At the WC+SOC level, L12 Au3Cu shows an average vF of 8.472 10⁵ m/s.

According to GGA-PBEsol, trigonal AgIn (P3m1) (uniaxial strain ε = +0.8% along [0001]) has an average vF of 9.388 10⁵ m/s, an E_strain of 0.374 meV per atom and a uniaxial stress (+ tensile, − compressive) of 0.567 GPa.

According to GGA-PBEsol, In (Fm-3m) (remark: doubtful) has an average vF of 13.64 10⁵ m/s.

According to r2SCAN+D3(BJ), hexagonal Cu3Pb (P-6m2) (remark: doubtful) has an average vF of 8.433 10⁵ m/s.

At the vdW-DF-C09 level, cubic Au3Cd (Pm-3m) (at a pressure of 6 GPa) (remark: doubtful) shows an average vF of 11.58 10⁵ m/s.

At the GGA-PBEsol level, NbN (Fm-3m) shows an average vF of 8.768 10⁵ m/s.

According to GGA-PBEsol, hexagonal close-packed W (remark: doubtful) has an average vF of 5.318 10⁵ m/s.

According to GGA-PBEsol, CuAl3 (R-3m) (+1% biaxial strain in the (11-20) plane) (remark: doubtful) has an average vF of 10.25 10⁵ m/s.